Calculated properties

Task: estimate the r²SCAN result for Sb substituting for Pd in pyrite-type PdN2 (Pa-3) (1 in 8).
Answer: theoretical gap between filled and empty levels 0.000 eV

Task: estimate the HSE06 result for the O_{N} defect (site 2 of 8) in ScInN2 (No. 160) (on 1 of 24 sublattice sites).
Answer: theoretical gap between filled and empty levels 0.000 eV

Task: estimate the r²SCAN result for the Si_{As} defect (5-fold site) in HfZrTiPdNi3As4 (No. 1) (on 1 of 12 sublattice sites).
Answer: theoretical gap between filled and empty levels 0.000 eV

Task: estimate the r²SCAN+rVV10 result for the Nb_{W} defect (site 3 of 3) in W3MoS2Te6 (No. 25) (on 1 of 6 sublattice sites).
Answer: theoretical gap between filled and empty levels 0.000 eV